{"compound": "Mg9LaRh3", "space_group": "P-1", "system": "neutral Rh vacancy (next to 10 Mg), 26-atom cell, from the pure elements", "method": "r2SCAN", "defect formation energy [eV]": 2.07}